AlN(0001) with 75% F coverage relative to the top-layer Al sites, surface Al atom (bonded to 3 N, and to O of the adsorbate; 1.8 Å below the adsorbate-free surface's top heavy atom) beside intact adsorbed H2O, surface concentration Γ = 1.00 nm⁻²; HSE06 ΔSCF on r2SCAN+rVV10 geometries (remark: its lab check passed, but had no case like this; the slab has an unscreened polarization field; the slab's own field lowers the top's lines by roughly 0.55 eV against the substrate's; a bond of the surface opens); ΔBE(Al 2p3/2) vs. the substrate peak 0.30 eV
hydroxylated α-Al₂O₃(0001) surface with 15.3 bridging OH groups per nm², Al atom (bonded to 3 C, and to O of the surface) of intact adsorbed Al2Me6, surface concentration Γ = 0.73 nm⁻²; PBEsol ΔSCF on r2SCAN+rVV10 geometries (remark: not checked against measurements; partly dissociated, with a bond stretched by over 18%); core-level Al 2p3/2 binding-energy shift (relative to Al bonded to 4 C in gaseous Al2Me6) -1.75 eV